Relaxed structures from a DFT study of Y on Ga's site at the threading screw (c-type) dislocation in GaN (P63mc)

They can include metastable forms and reference structures, such as a clean host or a free molecule. Learned potentials proposed many of the starting structures, and made any amorphous part.

The defect in the dipole's cell (Ga335N336Y), relaxed in r2SCAN:
672
Lattice="17.5781 -19.2567 2.5678 20.6375 19.2567 -2.5087 0 0 10.3674" pbc="T T T"
N 15.383 13.296 -1.386
N 16.968 10.533 -1.335
N 23.314 10.564 -1.307
N 24.896 13.33 -1.296
N 20.139 10.554 -1.244
N 18.549 13.311 -1.189
N 21.723 13.324 -1.163
N 23.294 16.093 -0.994
Ga 13.749 8.696 -0.911
Ga 26.521 8.734 -0.897
N 20.12 16.082 -0.95
Ga 15.347 11.448 -0.794
Ga 15.342 5.949 -0.654
Ga 24.922 5.993 -0.684
Ga 16.941 8.701 -0.68
Ga 23.329 8.73 -0.67
Ga 24.925 11.478 -0.737
Ga 20.133 8.72 -0.597
Ga 18.536 11.459 -0.617
Ga 21.732 11.471 -0.599
Ga 16.937 14.204 -0.571
Ga 18.539 5.964 -0.506
Ga 21.727 5.986 -0.512
Ga 20.129 14.212 -0.461
Ga 23.322 14.222 -0.512
N 4.25 3.24 -0.252
Ga 16.949 3.213 -0.323
Ga 20.138 3.226 -0.273
Ga 23.312 3.263 -0.342
Ga 18.522 16.954 -0.243
Ga 21.706 16.964 -0.228
Ga 12.194 0.462 0.022
Ga 15.379 0.467 -0.005
Ga 18.558 0.47 0.011
Ga 21.723 0.48 0.028
Ga 24.83 0.543 -0.008
N 32.827 3.219 -0.016
N 7.495 3.23 0.059
N 9.262 0.388 0.234
Ga 2.634 2.288 0.229
Ga 17.004 -2.284 0.327
Ga 23.374 -2.261 0.413
Ga 5.828 2.286 0.352
Ga 34.467 2.261 0.373
N 28.254 -3.182 0.513
Ga 13.823 -2.283 0.482
N 9.052 5.949 0.506
N 31.256 6.004 0.45
Ga 31.27 2.251 0.623
N 29.666 3.324 0.579
Ga 26.555 -2.281 0.674
N 10.619 8.702 0.703
N 29.659 8.74 0.723
Ga 24.973 -5.026 0.815
N 8.947 -3.144 0.772
N 10.738 3.213 0.81
Ga 32.877 5.024 0.831
N 7.43 -5.923 0.913
Ga 12.243 -5.021 0.905
Ga 10.633 -2.243 0.936
Ga 9.049 2.384 0.873
Ga 7.393 5.031 0.875
N 28.07 5.982 0.915
N 12.22 5.944 0.976
N 13.792 8.695 1.044
Ga 10.651 -7.766 1.133
Ga 26.566 -7.786 1.096
N 26.485 8.739 1.059
Ga 28.154 -5.011 1.216
N 31.39 -3.176 1.154
Ga 8.985 7.777 1.156
N 15.39 11.441 1.158
N 24.899 11.5 1.218
N 5.813 -3.163 1.312
N 26.529 3.178 1.33
Ga 29.746 5.089 1.293
N 15.369 5.92 1.302
N 24.907 5.961 1.273
N 16.962 8.688 1.274
N 23.314 8.724 1.284
N 18.552 11.467 1.336
Ga 9.062 -4.982 1.358
N 13.796 3.137 1.441
Ga 10.581 5.023 1.394
N 18.547 5.937 1.449
N 21.718 5.965 1.442
N 20.134 8.714 1.356
N 21.725 11.482 1.355
N 16.976 14.227 1.383
N 23.308 14.254 1.442
Ga 7.478 -7.767 1.49
Ga 29.74 -7.795 1.456
N 34.528 -3.177 1.517
Ga 29.748 -2.21 1.533
N 28.567 0.604 1.481
Ga 12.162 7.785 1.542
Ga 28.115 7.816 1.532
N 20.138 14.237 1.493
N 16.965 3.167 1.634
N 23.298 3.234 1.613
Ga 31.329 -5.044 1.692
N 7.161 -0.371 1.66
Ga 28.268 2.442 1.733
N 20.141 3.186 1.682
Ga 13.757 10.533 1.653
Ga 26.523 10.571 1.709
N 18.547 16.994 1.711
N 21.713 17.002 1.727
Ga 5.876 -5.03 1.78
N 1.028 -0.41 1.85
N 4.165 -0.39 1.803
Ga 26.536 5.063 1.806
Ga 15.346 7.781 1.843
Ga 24.933 7.816 1.842
Ga 15.369 13.257 1.844
Ga 7.396 -2.252 1.885
N 32.924 -0.389 1.86
N 36.082 -0.414 1.916
N 24.791 0.515 1.91
Ga 13.749 5.027 1.872
Ga 16.95 10.527 1.895
Ga 23.334 10.562 1.923
Ga 24.929 13.32 1.932
N 29.609 -0.259 2.029
N 12.245 0.29 1.977
N 15.403 0.395 1.951
N 18.567 0.42 1.966
N 21.722 0.431 1.982
Ga 18.542 7.793 1.999
Ga 21.733 7.816 2.001
Ga 20.138 10.551 1.988
Ga 18.542 13.289 2.041
Ga 12.226 2.219 2.056
Ga 16.946 5.042 2.1
Ga 23.325 5.092 2.087
Ga 21.734 13.303 2.067
N 18.613 -16.023 2.246
Ga 4.25 -2.279 2.184
Ga 32.916 -2.301 2.15
N 2.62 2.352 2.185
Ga 20.14 5.057 2.164
Ga 23.322 16.058 2.233
N 15.404 -16.028 2.296
N 17.012 -2.337 2.282
N 20.201 -2.328 2.272
Ga 8.803 0.343 2.308
Ga 15.375 2.288 2.32
N 34.445 2.339 2.334
N 5.805 2.38 2.301
Ga 24.886 2.368 2.275
Ga 20.128 16.042 2.278
N 13.834 -2.361 2.434
N 23.408 -2.312 2.37
Ga 18.555 2.301 2.401
Ga 21.736 2.314 2.399
N 17.004 -13.289 2.496
N 20.213 -13.285 2.509
N 18.61 -5.073 2.49
N 21.809 -5.064 2.547
N 13.796 -13.288 2.641
N 18.609 -10.549 2.605
N 17.01 -7.814 2.63
N 20.212 -7.808 2.622
N 15.418 -5.08 2.584
Ga 2.604 0.462 2.586
Ga 5.717 0.474 2.582
N 31.229 2.393 2.605
N 23.425 -13.29 2.693
N 15.405 -10.552 2.678
N 21.815 -10.548 2.688
N 26.656 -2.363 2.653
Ga 16.992 -0.454 2.704
Ga 20.154 -0.446 2.711
Ga 23.326 -0.411 2.743
Y 26.779 -0.134 2.698
Ga 34.503 0.439 2.684
Ga 31.414 0.518 2.664
Ga 37.663 0.453 2.662
Ga 17.019 -16.974 2.795
N 13.815 -7.811 2.79
N 23.411 -7.804 2.767
N 25.002 -5.054 2.766
Ga 13.839 -0.459 2.754
N 8.963 2.269 2.829
N 7.422 5.059 2.828
N 32.843 5.071 2.788
N 25.016 -10.552 2.924
N 12.209 -10.524 2.898
N 12.231 -5.09 2.857
N 10.677 -2.421 2.896
Ga 18.611 -3.204 2.984
Ga 21.8 -3.189 3.028
Ga 4.202 3.212 2.974
Ga 15.42 -14.228 3.116
Ga 18.608 -14.222 3.056
Ga 21.793 -14.221 3.147
N 10.61 -7.767 3.091
N 26.601 -7.8 3.051
Ga 15.44 -3.21 3.068
Ga 10.714 -0.535 3.107
N 9.031 7.765 3.114
Ga 17.016 -11.472 3.233
Ga 20.201 -11.467 3.24
Ga 17.025 -5.962 3.206
Ga 20.206 -5.953 3.19
N 28.209 -5.071 3.173
Ga 25.011 -3.162 3.224
Ga 32.863 3.19 3.203
Ga 15.43 -8.72 3.338
Ga 18.613 -8.714 3.258
Ga 21.795 -8.71 3.33
Ga 23.386 -5.946 3.328
N 9.009 -4.989 3.319
Ga 7.377 3.179 3.272
N 29.623 5.002 3.258
Ga 13.83 -11.468 3.377
Ga 23.384 -11.469 3.407
N 7.433 -7.75 3.448
N 29.787 -7.804 3.413
Ga 13.853 -5.972 3.381
Ga 12.3 -3.24 3.363
N 10.627 4.97 3.356
Ga 24.973 -8.713 3.549
N 29.916 -2.464 3.48
N 12.204 7.751 3.5
N 28.067 7.79 3.489
Ga 12.243 -8.696 3.563
Ga 26.555 -5.952 3.625
N 31.413 -5.086 3.64
N 13.793 10.525 3.609
Ga 10.662 -11.444 3.668
Ga 10.655 -5.931 3.721
N 5.844 -4.978 3.738
Ga 28.173 -3.233 3.73
Ga 8.979 5.924 3.731
Ga 31.284 5.932 3.684
N 26.488 10.563 3.665
N 7.428 -2.171 3.845
N 27.908 2.137 3.752
N 13.795 4.985 3.829
N 26.464 5.016 3.763
N 15.378 7.762 3.799
N 24.899 7.795 3.797
N 16.968 10.533 3.848
N 15.384 13.296 3.796
Ga 9.064 -8.688 3.892
Ga 28.149 -8.715 3.88
Ga 29.586 3.157 3.863
Ga 10.572 8.696 3.93
N 20.14 10.553 3.941
N 23.315 10.56 3.877
N 24.896 13.328 3.888
Ga 29.749 -5.974 4.047
Ga 9.079 -3.164 3.977
N 12.241 2.176 4.001
Ga 10.565 3.137 4.003
N 23.307 5.035 4.041
N 18.554 7.779 3.952
N 21.726 7.795 3.954
Ga 29.701 8.717 3.95
N 18.547 13.313 3.996
N 21.723 13.323 4.021
Ga 7.477 -5.927 4.141
N 32.984 -2.265 4.099
N 4.254 -2.232 4.14
Ga 29.729 -0.676 4.108
N 16.966 5.012 4.055
N 20.14 5.027 4.118
Ga 28.102 5.963 4.141
N 24.875 2.251 4.244
Ga 12.153 5.93 4.203
N 20.117 16.084 4.234
N 23.293 16.093 4.19
N 15.381 2.246 4.274
Ga 13.75 8.695 4.273
Ga 26.521 8.726 4.288
Ga 31.384 -3.299 4.392
N 18.556 2.264 4.356
N 21.725 2.273 4.354
Ga 15.348 11.449 4.388
Ga 24.926 11.476 4.447
Ga 5.895 -3.175 4.537
N 2.644 0.502 4.539
N 5.848 0.536 4.514
Ga 15.343 5.948 4.529
Ga 24.927 5.976 4.502
Ga 16.942 8.701 4.503
Ga 23.332 8.724 4.513
N 31.304 0.41 4.631
N 34.492 0.48 4.638
N 37.673 0.492 4.616
Ga 26.512 3.212 4.557
Ga 20.135 8.717 4.587
Ga 18.537 11.459 4.566
Ga 21.732 11.469 4.585
Ga 16.935 14.208 4.612
Ga 34.521 -3.229 4.745
N 13.773 -0.509 4.71
N 16.971 -0.492 4.659
N 20.148 -0.486 4.666
N 23.305 -0.486 4.707
Ga 13.741 3.199 4.664
Ga 18.54 5.963 4.678
Ga 21.733 5.977 4.674
Ga 20.128 14.212 4.723
Ga 23.322 14.221 4.671
N 17.007 -16.917 4.753
Ga 23.327 3.231 4.845
N 18.596 -3.23 4.939
N 26.402 -0.558 4.916
Ga 7.506 -0.403 4.9
N 4.248 3.24 4.931
Ga 16.95 3.213 4.861
Ga 20.141 3.224 4.911
Ga 18.519 16.956 4.941
N 18.603 -14.175 5.01
N 15.39 -3.233 5.025
N 21.799 -3.229 4.985
Ga 4.257 -0.449 5.037
Ga 21.705 16.964 4.956
N 15.403 -14.181 5.071
N 21.801 -14.167 5.1
N 20.209 -5.967 5.144
Ga 1.057 -0.461 5.079
Ga 32.889 -0.504 5.081
Ga 36.086 -0.475 5.143
N 10.463 -0.406 5.087
Ga 28.019 0.386 5.124
N 17.004 -11.444 5.186
N 20.207 -11.44 5.194
N 18.608 -8.706 5.211
N 17.003 -5.969 5.16
N 25.013 -3.238 5.188
Ga 12.195 0.462 5.206
Ga 15.379 0.467 5.179
Ga 18.56 0.47 5.196
Ga 21.727 0.48 5.208
Ga 24.874 0.47 5.245
N 7.495 3.229 5.243
N 32.804 3.208 5.167
N 13.802 -11.446 5.332
N 15.403 -8.707 5.292
N 21.812 -8.708 5.284
N 13.794 -5.964 5.338
N 23.413 -5.972 5.285
N 12.165 -3.207 5.326
N 23.41 -11.45 5.361
N 9.262 0.388 5.418
Ga 2.632 2.288 5.412
Ga 15.416 -16.06 5.522
Ga 18.602 -16.05 5.474
N 12.197 -8.703 5.52
N 25.015 -8.72 5.506
Ga 17.004 -2.285 5.511
Ga 20.19 -2.282 5.499
Ga 5.827 2.286 5.536
N 10.604 -11.47 5.625
N 26.62 -5.963 5.585
Ga 23.378 -2.279 5.584
Ga 34.457 2.261 5.553
N 31.228 5.964 5.638
Ga 17.01 -13.304 5.725
Ga 20.193 -13.297 5.738
N 10.589 -5.935 5.681
Ga 18.608 -5.037 5.72
N 28.247 -3.179 5.702
Ga 13.822 -2.284 5.666
N 9.051 5.948 5.69
Ga 18.606 -10.546 5.835
N 9.019 -8.7 5.849
N 28.199 -8.73 5.837
Ga 15.424 -5.039 5.815
Ga 21.793 -5.034 5.776
Ga 31.251 2.237 5.81
N 29.564 3.197 5.8
Ga 13.828 -13.306 5.867
Ga 23.376 -13.303 5.92
Ga 15.421 -10.549 5.907
Ga 21.791 -10.546 5.917
Ga 17.016 -7.793 5.86
Ga 20.202 -7.79 5.852
Ga 26.547 -2.268 5.886
N 10.619 8.7 5.887
N 29.654 8.731 5.906
Ga 13.831 -7.792 6.021
Ga 23.387 -7.793 5.996
N 29.796 -5.96 6.004
Ga 24.973 -5.032 5.989
N 8.946 -3.146 5.956
N 10.738 3.213 5.994
Ga 32.869 5.015 6.016
Ga 12.236 -10.548 6.127
N 7.429 -5.925 6.097
Ga 12.242 -5.023 6.089
Ga 10.632 -2.244 6.12
Ga 9.049 2.384 6.057
Ga 7.393 5.03 6.059
N 28.058 5.965 6.094
Ga 24.978 -10.556 6.151
N 12.22 5.943 6.16
N 13.793 8.693 6.228
N 26.485 8.732 6.243
Ga 10.649 -7.771 6.318
Ga 26.567 -7.789 6.278
N 31.39 -3.174 6.327
Ga 8.985 7.776 6.34
N 15.394 11.433 6.341
Ga 28.153 -5.013 6.391
N 24.899 11.497 6.402
Ga 9.062 -4.984 6.542
N 5.813 -3.164 6.495
N 26.497 3.163 6.521
Ga 29.709 5.026 6.461
N 15.371 5.919 6.486
N 24.903 5.953 6.457
N 16.965 8.684 6.457
N 20.138 8.707 6.54
N 23.315 8.72 6.467
N 18.554 11.464 6.52
N 21.726 11.48 6.538
Ga 29.741 -7.796 6.64
N 13.798 3.136 6.625
Ga 10.581 5.022 6.578
N 18.55 5.932 6.633
N 21.727 5.949 6.627
N 16.978 14.224 6.567
N 23.309 14.253 6.626
Ga 7.477 -7.771 6.675
N 34.521 -3.17 6.702
Ga 29.743 -2.239 6.732
Ga 12.163 7.784 6.726
Ga 28.114 7.802 6.715
N 20.14 14.236 6.676
N 7.161 -0.372 6.844
N 16.969 3.165 6.818
N 23.328 3.183 6.801
Ga 13.758 10.531 6.837
Ga 31.332 -5.042 6.873
N 20.15 3.179 6.867
Ga 26.523 10.566 6.892
N 18.551 16.994 6.894
N 21.715 17.002 6.91
Ga 5.876 -5.031 6.964
N 1.024 -0.41 7.034
N 4.164 -0.391 6.986
N 28.301 0.348 7.019
Ga 28.136 2.305 7.03
Ga 26.529 5.051 6.985
Ga 15.347 7.78 7.027
Ga 24.931 7.809 7.025
Ga 15.376 13.245 7.029
Ga 7.396 -2.253 7.069
N 32.879 -0.371 7.053
N 36.07 -0.411 7.101
N 15.408 0.394 7.135
Ga 13.75 5.026 7.056
Ga 16.953 10.522 7.079
Ga 23.335 10.559 7.106
Ga 24.929 13.318 7.116
N 29.605 -0.3 7.25
N 12.247 0.29 7.161
N 18.58 0.418 7.151
N 21.761 0.424 7.164
N 24.964 0.415 7.218
Ga 12.227 2.219 7.24
Ga 18.545 7.789 7.182
Ga 21.737 7.806 7.183
Ga 20.141 10.547 7.171
Ga 18.545 13.286 7.224
Ga 21.735 13.301 7.25
Ga 32.905 -2.293 7.335
Ga 16.948 5.041 7.284
Ga 20.143 5.051 7.349
Ga 23.334 5.062 7.264
N 18.61 -16.023 7.43
Ga 4.249 -2.28 7.368
N 2.62 2.351 7.368
Ga 23.323 16.057 7.417
N 15.396 -16.03 7.48
N 17.013 -2.338 7.466
N 20.205 -2.329 7.455
N 23.41 -2.334 7.544
Ga 8.803 0.342 7.492
Ga 15.378 2.287 7.504
Ga 24.932 2.321 7.48
N 34.446 2.346 7.514
N 5.804 2.38 7.485
Ga 20.13 16.041 7.462
N 13.834 -2.362 7.618
Ga 18.559 2.299 7.585
Ga 21.746 2.307 7.586
N 17 -13.291 7.68
N 20.211 -13.286 7.693
N 18.611 -5.073 7.674
N 21.809 -5.067 7.731
N 13.788 -13.294 7.824
N 18.607 -10.551 7.789
N 17.009 -7.815 7.813
N 20.211 -7.81 7.806
N 15.417 -5.081 7.768
Ga 2.602 0.462 7.769
Ga 5.716 0.474 7.766
Ga 37.658 0.453 7.846
N 31.235 2.434 7.801
N 23.425 -13.291 7.877
N 15.401 -10.555 7.861
N 21.814 -10.549 7.872
N 25.007 -5.06 7.947
N 26.645 -2.352 7.865
Ga 13.841 -0.46 7.938
Ga 16.999 -0.454 7.888
Ga 20.171 -0.448 7.895
Ga 23.345 -0.444 7.932
Ga 34.488 0.444 7.864
Ga 31.38 0.554 7.888
Ga 17.015 -16.974 7.979
N 13.811 -7.816 7.974
N 23.411 -7.806 7.951
N 12.23 -5.091 8.041
Ga 26.558 -0.45 8.031
N 8.963 2.269 8.013
N 7.421 5.059 8.012
N 32.851 5.086 7.971
N 25.015 -10.554 8.107
N 12.199 -10.538 8.082
N 10.677 -2.422 8.08
Ga 18.606 -14.222 8.239
N 26.601 -7.805 8.235
Ga 18.612 -3.204 8.168
Ga 21.797 -3.195 8.215
Ga 4.202 3.212 8.158
Ga 15.416 -14.229 8.299
Ga 21.792 -14.221 8.33
N 10.608 -7.771 8.274
N 28.199 -5.079 8.349
Ga 15.441 -3.211 8.252
Ga 10.715 -0.536 8.29
N 9.031 7.766 8.298
Ga 17.014 -11.473 8.416
Ga 20.2 -11.468 8.424
Ga 18.612 -8.715 8.442
Ga 17.025 -5.963 8.389
Ga 20.205 -5.955 8.374
Ga 24.986 -3.184 8.411
Ga 32.884 3.207 8.392
N 29.642 5.069 8.415
Ga 15.429 -8.722 8.522
Ga 21.794 -8.711 8.514
Ga 23.386 -5.95 8.511
N 9.009 -4.991 8.502
Ga 12.3 -3.241 8.546
Ga 7.377 3.179 8.455
N 10.626 4.97 8.54
Ga 13.826 -11.472 8.561
Ga 23.383 -11.47 8.591
N 7.432 -7.754 8.632
N 29.786 -7.807 8.597
Ga 13.852 -5.975 8.565
Ga 12.238 -8.704 8.746
Ga 24.973 -8.716 8.733
N 29.936 -2.542 8.664
N 12.204 7.751 8.684
N 28.07 7.805 8.672
Ga 10.65 -11.465 8.848
Ga 26.555 -5.961 8.812
N 31.424 -5.106 8.822
N 13.792 10.525 8.792
N 26.488 10.569 8.848
Ga 10.654 -5.934 8.905
N 5.844 -4.98 8.922
Ga 28.187 -3.255 8.927
N 26.466 5.053 8.941
Ga 8.978 5.924 8.914
Ga 31.299 5.966 8.86
N 7.428 -2.172 9.028
N 27.987 2.301 8.977
Ga 29.67 3.258 9.022
N 13.795 4.985 9.013
N 15.377 7.762 8.982
N 24.896 7.807 8.979
Ga 9.063 -8.695 9.076
Ga 28.149 -8.719 9.064
N 18.553 7.78 9.135
N 21.724 7.801 9.136
Ga 10.572 8.697 9.114
Ga 29.704 8.727 9.133
Ga 29.751 -5.977 9.229
Ga 9.079 -3.165 9.161
N 12.24 2.176 9.185
Ga 10.564 3.137 9.186
N 16.965 5.012 9.238
N 23.302 5.052 9.216
Ga 7.478 -5.93 9.324
N 32.988 -2.268 9.284
N 4.255 -2.233 9.324
Ga 29.76 -0.763 9.288
N 20.138 5.029 9.302
Ga 28.111 5.983 9.324
N 24.87 2.312 9.425
Ga 12.153 5.93 9.387
N 15.38 2.247 9.458
N 18.554 2.265 9.539
N 21.724 2.276 9.54
Ga 31.407 -3.329 9.589
Ga 5.896 -3.176 9.72
N 2.647 0.502 9.722
N 5.849 0.535 9.698
Ga 26.506 3.271 9.743
N 16.97 -0.492 9.841
N 20.146 -0.485 9.847
N 31.318 0.416 9.839
N 34.505 0.485 9.815
N 37.678 0.492 9.799
Ga 13.74 3.199 9.847
N 17.006 -16.917 9.936
Ga 34.528 -3.231 9.927
N 13.772 -0.509 9.894
N 23.291 -0.492 9.868
N 26.425 -0.432 10.03
Ga 28.093 0.558 9.996
N 18.596 -3.229 10.123
Ga 7.506 -0.403 10.083
N 18.604 -14.175 10.193
N 15.391 -3.232 10.208
N 21.802 -3.225 10.172
Ga 4.259 -0.449 10.22
N 15.406 -14.18 10.254
N 21.801 -14.167 10.284
N 17.004 -5.968 10.343
N 20.21 -5.966 10.328
Ga 1.06 -0.461 10.262
Ga 32.908 -0.503 10.263
Ga 36.093 -0.475 10.326
N 10.463 -0.406 10.27
N 17.006 -11.443 10.37
N 20.208 -11.439 10.377
N 18.609 -8.705 10.395
N 25.009 -3.224 10.369
N 13.806 -11.439 10.515
N 23.411 -11.45 10.545
N 15.405 -8.704 10.475
N 21.814 -8.706 10.468
N 13.796 -5.961 10.521
N 23.417 -5.967 10.468
N 12.165 -3.205 10.509
Ga 15.419 -16.059 10.706
Ga 18.602 -16.05 10.658
N 12.201 -8.695 10.701
N 25.015 -8.719 10.69
Ga 20.19 -2.28 10.683
N 10.612 -11.446 10.803
N 26.619 -5.958 10.772
Ga 17.013 -13.302 10.909
Ga 20.194 -13.297 10.922
N 10.59 -5.932 10.864
Ga 18.609 -5.036 10.904
Ga 18.607 -10.545 11.019
N 9.021 -8.693 11.032
N 28.198 -8.729 11.021
Ga 17.018 -7.792 11.044
Ga 20.203 -7.789 11.036
Ga 15.425 -5.037 10.998
Ga 21.795 -5.031 10.96
Ga 13.836 -13.298 11.051
Ga 23.377 -13.303 11.103
Ga 15.425 -10.546 11.091
Ga 21.792 -10.545 11.101
Ga 13.834 -7.788 11.204
Ga 23.388 -7.789 11.18
N 29.794 -5.959 11.186
Ga 24.978 -10.555 11.335
Ga 12.243 -10.536 11.309
